Relaxed structures from a DFT study of these cases:
- a Si dangling bond (backed by three Si) with added S near the interface of HfO2 on Si(001)
- a Si dangling bond (backed by three Si) near the interface of HfO2 on Si(001)

They can include metastable forms and reference structures, such as a clean host or a free molecule. Learned potentials proposed many of the starting structures, and made any amorphous part.

A periodic cell (H3Hf39O90SSi104, charge +1), relaxed in r2SCAN:
237
Lattice="10.8885 0 0 0 10.8885 0 -0.3885 -0.5417 31.6355" pbc="T T T"
O 1.222 4.156 0.246
O 1.347 9.35 0.15
Si 7.655 8.367 0.371
Si 0.169 10.469 0.408
Si 5.374 10.699 0.415
Si 2.412 3.056 0.54
Si -0.007 5.175 0.643
Si 7.465 3.166 0.721
Si 5.844 4.957 0.724
Si 2.406 8.212 0.671
Si 1.247 1.302 1.678
Si 9.341 9.459 1.69
Si 6.557 1.322 1.826
Si 9.326 4.006 1.917
Si 3.991 4.085 1.918
Si 6.718 6.781 1.885
Si 3.948 9.486 1.865
Si 1.157 6.736 1.952
Si 8.034 -0.03 3.099
Si 10.747 2.591 3.144
Si 2.578 0.005 3.164
Si 5.308 8.115 3.215
Si 10.653 8.139 3.193
Si 5.244 2.644 3.271
Si 2.607 5.432 3.256
Si 8.079 5.46 3.283
Si 9.379 1.288 4.533
Si 1.219 4.005 4.52
Si 1.187 9.511 4.509
Si 6.693 9.504 4.516
Si 3.904 1.302 4.617
Si 6.657 4.051 4.56
Si 3.939 6.792 4.606
Si 9.412 6.79 4.646
Si 5.324 -0.052 5.909
Si 10.731 -0.047 5.912
Si 2.558 2.686 5.94
Si 8.036 2.679 5.895
Si 5.3 5.408 5.937
Si 10.791 5.389 5.92
Si 2.554 8.157 5.907
Si 8.019 8.159 5.933
Si 1.197 1.322 7.277
Si 6.676 1.32 7.276
Si 3.936 4.046 7.298
Si 9.403 4.039 7.256
Si 1.241 6.763 7.293
Si 6.667 6.786 7.276
Si 3.949 9.487 7.262
Si 9.387 9.495 7.303
Si 2.588 -0.036 8.601
Si 5.314 2.681 8.639
Si 10.751 2.695 8.639
Si 8.05 5.419 8.597
Si 5.301 8.13 8.637
Si 10.752 8.122 8.644
Si 8.031 -0.031 8.664
Si 2.597 5.412 8.676
Si 3.927 1.311 9.98
Si 9.405 1.345 10.007
Si 1.221 4.038 10.028
Si 6.698 4.073 9.96
Si 9.396 6.749 9.999
Si 3.979 6.77 10.025
Si 1.252 9.493 9.975
Si 6.652 9.487 10.017
Si -0.083 -0.014 11.329
Si 8.059 2.748 11.335
Si 5.273 -0.027 11.361
Si 2.589 2.657 11.372
Si -0.132 5.411 11.389
Si 5.351 5.39 11.362
Si 2.608 8.147 11.351
Si 8.012 8.085 11.351
Si 6.628 1.429 12.622
Si 9.421 9.488 12.596
Si 3.99 4.004 12.696
Si 1.286 6.764 12.708
Si 1.242 1.315 12.784
Si 9.403 4.063 12.782
Si 6.687 6.72 12.779
Si 3.929 9.495 12.761
Si 8.03 0.035 13.798
Si 2.671 5.365 14.044
Si -0.107 8.16 13.981
Si -0.09 2.722 14.142
Si 5.336 2.715 14.138
Si 5.287 8.095 14.081
Si 2.611 -0.023 14.189
Si 8.04 5.37 14.209
Si 6.727 9.585 15.15
Si 9.268 1.335 15.275
Si 9.522 6.782 15.397
Si 1.348 4.06 15.509
Si 4.001 6.683 15.502
Si 1.204 9.459 15.486
Si 4.021 1.323 15.556
Si 6.639 4.048 15.647
Si 8.194 8.37 16.429
Si 10.382 -0.232 16.547
Si 2.101 7.547 16.554
Si 5.598 -0.003 16.735
Si 0.345 5.82 16.701
Si 7.73 2.299 16.796
Si 2.951 2.954 16.9
Si 5.128 5.254 17.09
O 9.252 9.519 17.192
O 6.704 1.088 17.322
O 7.105 7.703 17.394
O 4.011 4.079 17.527
O 10.608 0.517 18.001
H 8.464 2.815 17.975
O 5.009 9.917 17.964
O -0.031 5.407 18.218
O 2.441 2.279 18.31
O 5.594 5.965 18.498
S 2.303 7.277 18.663
Hf 5.979 8.076 18.992
Hf 9.272 10.285 19.264
O 7.667 9.145 19.429
Hf 0.987 1.476 19.475
O 3.69 7.989 19.451
O 1.653 10.359 19.512
O 5.964 3.376 19.695
Hf 3.648 10.206 19.686
O 10.579 2.919 19.825
O 8.58 6.248 19.822
O 8.119 0.944 19.875
O 4.536 1.097 19.999
Hf 10.096 4.932 19.992
Hf 4.073 3.201 20.24
O 10.099 8.785 20.27
Hf 6.801 5.056 20.436
O 2.489 4.465 20.519
O 5.348 9.564 20.604
O 8.49 3.862 20.687
O 6.501 7.209 20.722
O 10.473 0.428 20.771
Hf 6.382 0.536 20.852
O 2.098 1.91 21.102
O 4.789 5.106 21.116
Hf 3.176 6.483 21.212
Hf 8.394 7.886 21.164
Hf 9.156 2.072 21.367
O 0.39 5.332 21.537
Hf 0.832 9.619 21.475
O 2.921 10.118 21.607
O 1.481 7.7 21.667
O 7.494 9.934 21.898
O 7.22 1.909 22.112
O 4.144 2.833 22.265
Hf 1.611 3.759 22.287
O 4.321 7.616 22.271
O 9.117 6.358 22.392
O 6.881 4.978 22.495
O -0.263 2.831 22.574
O 5.229 0.337 22.675
Hf 3.207 0.866 22.773
O 10.085 8.754 22.804
Hf 5.599 8.996 22.809
O 2.982 5.386 22.954
Hf 0.125 6.789 23.035
O 7.388 7.981 23.239
O 1.021 -0.266 23.272
Hf 5.032 4.511 23.267
O 9.145 0.781 23.385
O 2.013 2.251 23.688
Hf 8.556 9.762 23.76
Hf 7.816 6.021 24.021
Hf 0.167 1.459 24.095
Hf 6.758 1.483 24.076
O 0.816 5.036 24.068
O 6.113 3.286 24.401
O 1.608 7.708 24.387
O 3.259 -0.269 24.503
O 5.701 6.019 24.517
O 6.651 10.353 24.52
O 9.897 6.672 24.842
O 4.91 8.579 24.751
Hf 2.582 5.957 24.989
O 3.678 4.217 25.111
O 8.527 4.443 25.205
Hf 1.632 9.561 25.306
O 5.059 1.379 25.527
O 0.218 2.847 25.538
O 7.975 1.514 25.747
O 8.889 9.624 25.706
O 0.686 0.389 25.799
Hf 10.484 4.792 25.775
O 7.618 7.07 25.839
Hf 4.772 10.3 25.89
Hf 5.642 7.257 26.135
Hf 4.321 2.97 26.483
O 3.626 6.818 26.507
O 1.38 5.631 26.567
Hf 9.384 7.763 26.597
Hf 7.744 3.294 26.809
O 0.331 8.684 26.762
O 3.048 9.485 26.794
O 5.885 4.192 26.898
O 6.189 9.194 27.046
Hf 7.983 -0.124 27.303
O 9.726 3.373 27.343
Hf 0.434 1.824 27.372
O 2.451 2.707 27.375
O 9.855 5.984 27.51
O 4.467 0.36 27.915
O 9.784 0.495 27.878
O 7.049 1.704 27.983
Hf 2.294 6.664 28.149
O 6.096 6.734 28.125
O 8.857 8.902 28.218
O 1.406 0.219 28.543
O 7.792 4.32 28.726
O 3.631 5.288 28.715
Hf -0.092 9.724 28.709
O 4.701 2.956 28.769
Hf 3.112 9.934 28.814
Hf 5.825 4.888 28.889
Hf 10.021 4.613 29.025
O 1.632 8.473 29.016
O 0.468 2.972 29.104
O 6.915 -0.43 29.173
Hf 2.438 3.629 29.195
O 1.144 5.372 29.192
O 4.377 8.46 29.243
Hf 6.365 8.486 29.195
Hf 5.614 1.175 29.281
O 7.503 7.347 30.476
O 10.2 10.235 30.53
O 4.43 -0.037 30.637
O 2.765 2.394 30.729
O 5.364 4.856 30.803
H 7.272 2.291 30.87
O 9.748 5.097 30.923
H 2.664 6.996 31.144
O 6.103 9.009 31.55

A periodic cell (H3Hf39O90SSi104, net moment 1 μB), relaxed in r2SCAN:
237
Lattice="10.8885 0 0 0 10.8885 0 -0.3885 -0.5417 31.6355" pbc="T T T"
O 1.343 9.328 0.157
O 1.199 4.131 0.29
Si 7.658 8.379 0.378
Si 0.175 10.459 0.394
Si 5.404 10.731 0.437
Si 2.416 3.056 0.533
Si 10.876 5.176 0.65
Si 7.467 3.166 0.733
Si 5.844 4.958 0.714
Si 2.416 8.205 0.672
Si 1.25 1.292 1.669
Si 9.349 9.457 1.696
Si 6.571 1.332 1.865
Si 9.317 4.009 1.927
Si 3.994 4.08 1.92
Si 6.712 6.78 1.885
Si 3.954 9.492 1.858
Si 1.163 6.731 1.959
Si 8.04 -0.041 3.116
Si 10.741 2.578 3.138
Si 2.568 -0.009 3.165
Si 5.294 8.106 3.215
Si 10.65 8.13 3.197
Si 5.236 2.643 3.288
Si 2.604 5.418 3.262
Si 8.061 5.453 3.29
Si 9.379 1.279 4.542
Si 1.208 3.988 4.517
Si 1.177 9.498 4.517
Si 6.682 9.49 4.518
Si 3.89 1.29 4.617
Si 6.644 4.045 4.576
Si 3.929 6.781 4.613
Si 9.399 6.78 4.644
Si 5.304 -0.071 5.91
Si 10.718 -0.065 5.927
Si 2.539 2.666 5.945
Si 8.02 2.661 5.905
Si 10.77 5.367 5.915
Si 2.533 8.137 5.92
Si 8.001 8.14 5.939
Si 5.281 5.393 5.953
Si 1.183 1.302 7.286
Si 6.653 1.297 7.279
Si 3.912 4.023 7.304
Si 9.386 4.022 7.261
Si 1.21 6.733 7.295
Si 6.649 6.768 7.286
Si 3.929 9.47 7.268
Si 9.364 9.472 7.31
Si 2.566 -0.058 8.619
Si 10.727 2.671 8.646
Si 8.027 5.395 8.612
Si 5.271 8.106 8.646
Si 7.997 -0.061 8.675
Si 5.285 2.649 8.653
Si 2.558 5.378 8.683
Si 10.717 8.086 8.657
Si 3.902 1.284 10.008
Si 9.376 1.316 9.999
Si 1.193 4 10.045
Si 6.667 4.046 9.96
Si 3.933 6.744 10.016
Si 9.36 6.72 10.027
Si 1.226 9.452 9.97
Si 6.616 9.457 10.03
Si -0.121 -0.06 11.315
Si 8.025 2.711 11.336
Si 5.23 -0.079 11.4
Si 2.555 2.619 11.416
Si 5.296 5.361 11.352
Si 10.731 5.376 11.415
Si 2.572 8.111 11.369
Si 7.953 8.053 11.389
Si 6.595 1.39 12.621
Si 9.389 9.459 12.594
Si 3.955 3.998 12.716
Si 1.257 6.734 12.731
Si 1.208 1.221 12.786
Si 9.368 4.015 12.779
Si 6.579 6.692 12.792
Si 3.879 9.438 12.809
Si 8.002 0.001 13.823
Si -0.148 8.136 13.996
Si -0.118 2.635 14.118
Si 5.294 2.666 14.137
Si 2.662 5.376 14.107
Si 7.953 5.332 14.16
Si 5.183 8.028 14.195
Si 2.532 -0.129 14.26
Si 6.673 9.555 15.144
Si 9.265 1.279 15.301
Si 9.407 6.749 15.303
Si 1.323 3.98 15.421
Si 3.979 1.269 15.537
Si 6.613 3.997 15.609
Si 1.162 9.295 15.596
Si 3.864 6.67 15.723
Si 8.128 8.328 16.453
Si 0.113 5.609 16.558
Si 10.353 10.57 16.587
Si 5.579 -0.019 16.749
Si 7.729 2.283 16.795
Si 1.793 7.286 16.843
Si 2.923 2.923 16.875
Si 5.155 5.17 17.125
O 9.187 9.467 17.199
O 6.672 1.095 17.294
O 6.998 7.637 17.338
O 4.042 3.974 17.549
O 10.302 4.887 17.817
O 10.588 0.437 18.028
H 8.409 2.806 17.994
O 5.024 9.912 17.955
O 2.325 2.274 18.232
O 5.757 5.736 18.531
S 1.408 6.969 18.88
Hf 6.004 8.038 19.057
Hf 9.24 10.279 19.334
O 7.729 9.039 19.412
Hf 1.01 1.42 19.487
O 3.997 7.966 19.547
O 1.684 10.325 19.561
Hf 3.692 10.032 19.715
Hf 10.153 4.941 19.816
O 8.636 6.247 19.845
O 8.101 0.952 19.878
O 4.385 1.09 19.913
O -0.241 2.896 19.853
O 6.018 3.062 20.031
Hf 3.993 3.178 20.244
O 10.113 8.81 20.346
Hf 6.849 5 20.438
O 2.487 4.517 20.485
O 8.563 3.866 20.588
O 5.509 9.76 20.623
O 10.487 0.435 20.8
Hf 6.282 0.895 20.799
O 6.544 7.156 20.752
O 4.807 5.094 21.03
Hf 3.248 6.622 21.029
O 2.125 1.969 21.079
Hf 8.41 7.891 21.194
Hf 9.227 2.1 21.362
O 0.342 5.339 21.5
Hf 0.866 9.612 21.498
O 2.976 10.114 21.645
O 1.526 7.717 21.713
O 7.603 9.962 21.9
O 7.332 2.002 22.178
O 4.38 7.684 22.239
O 4.117 2.877 22.254
Hf 1.614 3.85 22.255
O 9.117 6.382 22.437
O 6.899 4.971 22.481
O -0.25 2.876 22.595
O 5.263 0.49 22.66
Hf 5.656 9.091 22.73
Hf 3.218 0.908 22.759
O 3.015 5.457 22.895
O 10.143 8.766 22.866
Hf 0.14 6.791 23.004
Hf 5.009 4.569 23.201
O 7.389 8.001 23.249
O 1.068 -0.234 23.283
O 9.216 0.802 23.425
O 2.03 2.297 23.662
Hf 8.592 9.801 23.727
O 0.847 5.068 24.048
Hf 7.82 6.038 24.018
Hf 0.208 1.502 24.091
Hf 6.784 1.538 24.081
O 6.019 3.306 24.398
O 1.618 7.75 24.391
O 3.293 -0.216 24.505
O 5.706 6.035 24.497
O 6.654 10.405 24.491
O 4.942 8.612 24.73
Hf 2.608 6.01 24.921
O 9.922 6.679 24.851
O 3.66 4.259 25.065
O 8.538 4.449 25.21
Hf 1.658 9.602 25.267
O 0.248 2.882 25.547
O 5.105 1.394 25.568
O 8.86 9.638 25.717
O 0.721 0.424 25.806
O 7.989 1.55 25.769
Hf 10.505 4.823 25.762
O 7.631 7.062 25.851
Hf 4.814 10.316 25.86
Hf 5.651 7.285 26.092
Hf 4.36 3.03 26.402
O 1.404 5.656 26.531
O 3.649 6.831 26.484
Hf 9.395 7.792 26.57
O 0.339 8.731 26.749
Hf 7.778 3.321 26.832
O 3.074 9.484 26.772
O 5.918 4.223 26.897
O 6.217 9.216 27.045
Hf 8.006 -0.099 27.3
O 2.493 2.721 27.345
Hf 0.468 1.847 27.362
O 9.757 3.398 27.357
O 9.89 6.011 27.513
O 4.492 0.355 27.919
O 9.815 0.511 27.875
O 7.093 1.738 28.017
Hf 2.299 6.666 28.094
O 6.091 6.761 28.114
O 8.88 8.91 28.224
O 1.434 0.23 28.551
O 7.813 4.36 28.741
O 3.654 5.315 28.691
Hf -0.072 9.732 28.679
O 4.718 2.98 28.768
Hf 3.125 9.933 28.757
Hf 5.841 4.916 28.876
Hf 10.066 4.637 29.015
O 1.655 8.465 28.991
O 0.516 2.988 29.1
O 6.941 -0.411 29.176
Hf 2.493 3.637 29.158
O 1.179 5.377 29.182
Hf 6.399 8.507 29.164
Hf 5.625 1.191 29.264
O 4.428 8.528 29.301
O 7.502 7.36 30.489
O 10.214 10.228 30.523
O 4.493 0.044 30.694
O 2.775 2.428 30.733
O 5.358 4.863 30.803
H 7.3 2.274 30.898
O 9.767 5.106 30.927
H 2.673 6.979 31.154
O 6.136 9.043 31.608

A periodic cell (H3Hf39O90SSi104, net moment 1 μB), relaxed in r2SCAN:
237
Lattice="10.8885 0 0 0 10.8885 0 -0.3885 -0.5417 31.6355" pbc="T T T"
O 1.371 9.371 0.154
O 1.221 4.165 0.27
Si 7.667 8.392 0.382
Si 0.185 10.483 0.395
Si 5.398 10.728 0.437
Si 2.427 3.081 0.539
Si 0.002 5.199 0.645
Si 7.477 3.189 0.731
Si 5.854 4.979 0.72
Si 2.427 8.233 0.682
Si 1.258 1.323 1.672
Si 9.358 9.483 1.696
Si 6.573 1.351 1.85
Si 9.332 4.036 1.925
Si 4.002 4.111 1.925
Si 6.724 6.803 1.89
Si 3.962 9.513 1.877
Si 1.168 6.761 1.959
Si 8.051 -0.006 3.112
Si 10.757 2.616 3.144
Si 2.582 0.03 3.169
Si 5.317 8.137 3.225
Si 10.663 8.164 3.202
Si 5.251 2.672 3.285
Si 2.617 5.458 3.265
Si 8.082 5.486 3.292
Si 9.391 1.318 4.543
Si 1.224 4.031 4.527
Si 1.193 9.54 4.519
Si 6.701 9.529 4.526
Si 3.906 1.329 4.625
Si 6.662 4.08 4.574
Si 3.946 6.82 4.619
Si 9.415 6.817 4.653
Si 5.326 -0.026 5.916
Si 10.738 -0.019 5.925
Si 8.042 2.707 5.906
Si 10.792 5.414 5.928
Si 2.559 8.19 5.918
Si 8.024 8.185 5.944
Si 2.56 2.713 5.951
Si 5.305 5.436 5.951
Si 6.677 1.348 7.284
Si 1.199 1.352 7.291
Si 3.937 4.074 7.311
Si 9.403 4.068 7.273
Si 1.242 6.794 7.298
Si 6.67 6.815 7.291
Si 3.95 9.522 7.28
Si 9.389 9.522 7.314
Si 2.59 0.004 8.624
Si 8.049 5.449 8.618
Si 8.028 -0.004 8.671
Si 5.315 2.707 8.653
Si 10.75 2.721 8.655
Si 2.595 5.445 8.68
Si 10.754 8.149 8.655
Si 5.298 8.157 8.65
Si 3.927 1.354 10.012
Si 9.397 1.368 10.018
Si 1.22 4.077 10.034
Si 6.691 4.101 9.978
Si 3.971 6.798 10.038
Si 9.4 6.78 10.018
Si 1.25 9.524 9.986
Si 6.649 9.516 10.025
Si -0.092 0.01 11.341
Si 8.052 2.771 11.347
Si 5.268 -0.008 11.378
Si 2.59 2.725 11.397
Si -0.129 5.436 11.41
Si 5.335 5.416 11.381
Si 8.01 8.119 11.361
Si 2.601 8.178 11.364
Si 6.615 1.453 12.633
Si 9.413 9.516 12.62
Si 1.282 6.801 12.73
Si 1.233 1.365 12.77
Si 3.969 4.076 12.763
Si 9.402 4.08 12.794
Si 6.68 6.749 12.776
Si 3.921 9.513 12.783
Si 8.028 0.075 13.815
Si -0.127 8.162 14.004
Si 2.665 5.476 14.136
Si 5.291 8.11 14.101
Si 2.585 0.027 14.164
Si -0.086 2.745 14.163
Si 5.309 2.72 14.152
Si 8.023 5.389 14.195
Si 6.722 9.615 15.146
Si 9.276 1.35 15.309
Si 9.486 6.785 15.409
Si 1.183 9.508 15.438
Si 1.349 4.105 15.525
Si 3.994 1.321 15.576
Si 6.643 4.04 15.623
Si 4.035 6.769 15.623
Si 8.128 8.352 16.438
Si 10.341 -0.263 16.57
Si 2.482 8.102 16.749
Si 5.585 -0.01 16.75
Si 7.721 2.305 16.811
Si 0.05 5.573 16.807
Si 2.93 2.967 16.908
Si 5.175 5.205 17.111
O 9.199 9.495 17.197
O 6.667 1.112 17.314
O 6.99 7.656 17.326
O 4.056 4.024 17.565
O 10.576 0.449 18.034
H 8.387 2.803 18.028
O 10.192 4.744 17.959
S 1.253 6.908 18.026
O 5.063 9.903 17.977
O 2.348 2.337 18.303
O 5.744 5.764 18.543
Hf 5.971 8 19.033
Hf 9.228 10.214 19.31
O 7.712 8.973 19.411
Hf 0.991 1.379 19.472
O 3.879 7.883 19.531
O 1.648 10.275 19.526
Hf 3.656 9.983 19.677
O 8.075 0.87 19.9
O 4.323 1.041 19.921
O 10.559 2.771 19.896
O 8.546 6.144 19.86
O 5.96 3.007 20.027
Hf 10.006 4.776 19.954
Hf 3.929 3.14 20.211
O 10.093 8.722 20.309
Hf 6.787 4.947 20.45
O 2.454 4.519 20.477
O 5.46 9.698 20.613
O 8.463 3.746 20.689
O 10.478 0.338 20.799
Hf 6.233 0.856 20.78
O 6.489 7.132 20.758
O 4.78 5.048 21.04
O 2.081 1.939 21.08
Hf 3.286 6.592 21.095
Hf 8.367 7.837 21.179
Hf 9.198 1.956 21.421
O 0.308 5.258 21.502
Hf 0.838 9.556 21.48
O 1.493 7.623 21.579
O 2.927 10.056 21.614
O 7.58 9.891 21.892
O 7.278 1.915 22.196
O 4.058 2.847 22.239
Hf 1.613 3.796 22.266
O 4.369 7.646 22.294
O 9.103 6.322 22.42
O 6.861 4.928 22.496
O 5.22 0.43 22.644
O -0.259 2.817 22.598
Hf 3.182 0.845 22.739
Hf 5.663 9.073 22.74
O 10.145 8.712 22.841
O 3 5.416 22.91
Hf 0.127 6.737 22.979
Hf 4.979 4.515 23.219
O 7.391 7.95 23.249
O 1.056 -0.279 23.273
O 9.224 0.742 23.382
O 2.023 2.242 23.672
Hf 8.589 9.742 23.717
O 0.835 5.026 24.043
Hf 7.807 5.992 24.019
Hf 0.205 1.459 24.1
Hf 6.742 1.48 24.101
O 1.609 7.717 24.334
O 5.953 3.244 24.421
O 6.652 10.346 24.449
O 3.286 -0.275 24.49
O 5.698 5.985 24.51
O 4.946 8.57 24.744
O 9.914 6.641 24.834
Hf 2.592 5.987 24.929
O 3.635 4.233 25.076
O 8.527 4.404 25.205
Hf 1.645 9.559 25.261
O 0.247 2.846 25.548
O 5.096 1.325 25.586
O 7.981 1.509 25.749
O 8.858 9.604 25.702
O 0.721 0.383 25.807
Hf 10.497 4.787 25.76
O 7.63 7.026 25.845
Hf 4.777 10.259 25.886
Hf 5.653 7.241 26.099
Hf 4.371 2.997 26.393
O 1.389 5.644 26.528
O 3.637 6.815 26.479
Hf 9.395 7.756 26.565
O 0.34 8.685 26.734
Hf 7.781 3.283 26.843
O 3.05 9.464 26.785
O 5.924 4.193 26.891
O 6.218 9.187 27.044
Hf 8.001 -0.14 27.299
O 2.501 2.689 27.343
Hf 0.473 1.815 27.367
O 9.758 3.367 27.355
O 9.878 5.976 27.505
O 4.484 0.316 27.936
O 9.81 0.482 27.863
O 7.085 1.696 28.002
Hf 2.301 6.651 28.1
O 6.099 6.732 28.119
O 8.883 8.885 28.212
O 1.426 0.207 28.553
O 7.812 4.321 28.74
O 3.657 5.289 28.681
Hf -0.079 9.707 28.685
O 4.726 2.951 28.762
Hf 3.118 9.913 28.794
Hf 5.841 4.886 28.879
Hf 10.071 4.612 29.018
O 1.64 8.445 28.994
O 0.519 2.963 29.096
O 6.939 -0.44 29.176
Hf 2.496 3.614 29.154
O 1.18 5.355 29.17
Hf 6.383 8.48 29.177
Hf 5.624 1.162 29.269
O 4.405 8.475 29.28
O 7.511 7.365 30.492
O 10.214 10.226 30.516
O 4.464 0.001 30.672
O 2.788 2.427 30.737
O 5.367 4.869 30.8
H 7.298 2.302 30.89
O 9.778 5.116 30.915
H 2.688 7.009 31.163
O 6.126 9.038 31.59

A periodic cell (H3Hf39O90SSi104, charge +1), relaxed in r2SCAN:
237
Lattice="10.8885 0 0 0 10.8885 0 -0.3885 -0.5417 31.6355" pbc="T T T"
O 1.367 9.375 0.158
O 1.22 4.167 0.272
Si 7.663 8.392 0.382
Si 0.182 10.489 0.4
Si 5.386 10.721 0.432
Si 2.428 3.085 0.54
Si 0.002 5.202 0.648
Si 7.473 3.192 0.728
Si 5.849 4.982 0.722
Si 2.421 8.235 0.682
Si 1.256 1.328 1.672
Si 9.353 9.487 1.695
Si 6.564 1.352 1.839
Si 9.329 4.038 1.922
Si 3.999 4.118 1.927
Si 6.72 6.805 1.891
Si 3.955 9.513 1.879
Si 1.165 6.764 1.96
Si 8.044 -0.001 3.105
Si 10.754 2.619 3.14
Si 2.578 0.034 3.167
Si 5.313 8.14 3.223
Si 10.659 8.167 3.201
Si 5.248 2.674 3.28
Si 2.613 5.463 3.266
Si 8.08 5.487 3.288
Si 9.385 1.322 4.537
Si 1.218 4.035 4.522
Si 1.19 9.543 4.516
Si 6.696 9.534 4.52
Si 3.902 1.332 4.621
Si 6.659 4.082 4.568
Si 3.943 6.826 4.618
Si 9.411 6.819 4.649
Si 5.323 -0.022 5.91
Si 10.732 -0.015 5.917
Si 2.555 2.717 5.943
Si 8.039 2.711 5.901
Si 5.301 5.438 5.944
Si 10.787 5.417 5.922
Si 2.557 8.196 5.917
Si 8.019 8.189 5.936
Si 1.194 1.357 7.282
Si 6.673 1.351 7.277
Si 3.932 4.077 7.3
Si 9.398 4.072 7.269
Si 1.238 6.797 7.288
Si 6.665 6.818 7.282
Si 3.95 9.531 7.28
Si 9.385 9.525 7.303
Si 2.584 0.015 8.619
Si 5.31 2.713 8.641
Si 10.745 2.723 8.648
Si 8.042 5.454 8.611
Si 5.299 8.161 8.644
Si 10.75 8.152 8.641
Si 8.026 -0.001 8.66
Si 2.589 5.448 8.667
Si 3.925 1.367 10.006
Si 9.392 1.369 10.009
Si 1.216 4.081 10.021
Si 6.684 4.102 9.968
Si 3.966 6.801 10.022
Si 9.4 6.783 10.005
Si 1.243 9.527 9.97
Si 6.654 9.519 10.019
Si -0.096 0.009 11.329
Si 8.045 2.772 11.335
Si 2.596 8.182 11.343
Si 5.271 0.002 11.362
Si 2.582 2.741 11.395
Si -0.14 5.433 11.395
Si 5.328 5.423 11.366
Si 8.019 8.12 11.353
Si 6.608 1.463 12.627
Si 9.407 9.529 12.623
Si 1.271 6.809 12.705
Si 1.224 1.37 12.751
Si 3.973 4.089 12.763
Si 9.393 4.078 12.784
Si 6.686 6.745 12.752
Si 3.918 9.519 12.751
Si 8.018 0.085 13.816
Si -0.143 8.139 13.996
Si 2.6 0.045 14.128
Si -0.101 2.736 14.149
Si 5.306 2.727 14.149
Si 2.626 5.487 14.131
Si 5.312 8.132 14.052
Si 8.009 5.379 14.183
Si 6.715 9.623 15.145
Si 9.27 1.344 15.316
Si 9.455 6.778 15.406
Si 1.182 9.553 15.404
Si 1.332 4.086 15.514
Si 3.986 1.332 15.559
Si 6.651 4.021 15.628
Si 4.136 6.745 15.581
Si 8.102 8.348 16.445
Si 2.358 7.885 16.464
Si 10.32 -0.273 16.585
Si 5.547 -0.017 16.74
Si 7.708 2.279 16.83
Si -0.003 5.526 16.779
Si 2.915 2.959 16.901
Si 5.192 5.17 17.125
O 9.193 9.476 17.194
O 6.64 1.092 17.317
O 6.949 7.654 17.313
O 4.038 4.024 17.541
S 1.283 6.896 17.947
O 4.963 9.887 17.927
O 10.568 0.43 18.04
H 8.368 2.779 18.048
O 10.194 4.748 17.985
O 2.321 2.326 18.28
O 5.733 5.752 18.547
Hf 5.956 7.991 19.05
Hf 9.22 10.204 19.327
O 7.71 8.956 19.394
Hf 0.993 1.373 19.484
O 3.862 7.887 19.512
O 1.654 10.264 19.51
Hf 3.658 9.995 19.707
O 8.075 0.867 19.904
O 4.327 1.046 19.916
O 10.546 2.754 19.89
O 8.539 6.123 19.863
O 5.965 3.002 20.035
Hf 9.997 4.758 19.991
Hf 3.932 3.142 20.247
O 10.093 8.707 20.311
O 2.458 4.522 20.481
Hf 6.792 4.935 20.475
O 5.478 9.696 20.595
O 8.463 3.731 20.724
O 10.483 0.323 20.803
Hf 6.234 0.864 20.787
O 6.486 7.119 20.758
O 2.086 1.941 21.081
O 4.785 5.043 21.056
Hf 3.297 6.596 21.114
Hf 8.364 7.829 21.188
Hf 9.202 1.937 21.441
O 0.314 5.253 21.511
Hf 0.837 9.549 21.492
O 1.498 7.615 21.57
O 2.922 10.054 21.623
O 7.604 9.875 21.88
O 7.28 1.902 22.211
O 4.058 2.845 22.258
Hf 1.619 3.799 22.285
O 4.378 7.665 22.293
O 9.11 6.32 22.42
O 6.867 4.921 22.512
O 5.215 0.416 22.639
O -0.251 2.814 22.598
Hf 3.176 0.835 22.765
O 10.164 8.712 22.846
Hf 5.679 9.084 22.758
O 3.007 5.425 22.919
Hf 0.134 6.735 22.99
Hf 4.983 4.519 23.242
O 7.402 7.947 23.25
O 1.067 -0.268 23.272
O 9.238 0.737 23.382
O 2.026 2.247 23.683
Hf 8.602 9.738 23.725
O 0.843 5.025 24.05
Hf 7.819 5.99 24.033
Hf 0.208 1.462 24.114
Hf 6.749 1.477 24.123
O 1.614 7.721 24.334
O 5.944 3.239 24.437
O 6.67 10.342 24.432
O 3.289 -0.275 24.503
O 5.71 5.989 24.517
O 4.959 8.577 24.749
O 9.919 6.641 24.837
Hf 2.598 5.994 24.945
O 3.642 4.241 25.084
O 8.535 4.403 25.215
Hf 1.646 9.555 25.281
O 5.109 1.314 25.599
O 0.256 2.85 25.557
O 8.867 9.606 25.707
O 0.725 0.383 25.812
O 7.992 1.51 25.754
Hf 10.506 4.789 25.772
O 7.641 7.032 25.847
Hf 4.771 10.255 25.91
Hf 5.665 7.245 26.108
Hf 4.387 3 26.396
O 1.397 5.656 26.539
O 3.647 6.826 26.483
Hf 9.403 7.757 26.578
O 0.348 8.684 26.742
O 3.048 9.47 26.801
Hf 7.795 3.284 26.862
O 5.938 4.195 26.896
O 6.224 9.188 27.048
Hf 8.011 -0.141 27.313
O 2.515 2.691 27.345
Hf 0.485 1.818 27.379
O 9.772 3.372 27.365
O 9.884 5.978 27.511
O 4.488 0.312 27.948
O 9.818 0.488 27.87
O 7.09 1.692 28.006
Hf 2.321 6.664 28.116
O 6.115 6.732 28.12
O 8.891 8.89 28.218
O 1.432 0.213 28.563
O 7.822 4.317 28.75
O 3.672 5.292 28.679
Hf -0.072 9.713 28.699
O 4.738 2.952 28.764
Hf 3.123 9.921 28.825
Hf 5.853 4.889 28.886
Hf 10.09 4.619 29.028
O 1.641 8.454 29.008
O 0.535 2.97 29.102
O 6.94 -0.443 29.185
Hf 2.513 3.619 29.156
O 1.196 5.364 29.176
Hf 6.376 8.478 29.185
Hf 5.631 1.163 29.276
O 4.394 8.451 29.265
O 7.508 7.362 30.493
O 10.212 10.236 30.522
O 4.443 -0.022 30.659
O 2.799 2.433 30.742
O 5.363 4.873 30.803
H 7.295 2.31 30.886
O 9.782 5.127 30.919
H 2.686 7.013 31.164
O 6.115 9.031 31.585
